Compound; System; Theory; Remark; Ferroelectric switching energy barrier [meV per formula unit]; Reaction energy of polarization switching, E_final − E_initial, without dopant rearrangement [meV per formula unit]
wurtzite AlN with Sc on 27.1% of the cation sites; (0001) film at +1% biaxial strain, one quasi-random Al35Sc13N48 cell, uniform polarization reversal through the layered hexagonal structure; DFT-r2SCAN; not checked against measurements; 216.9; 2.9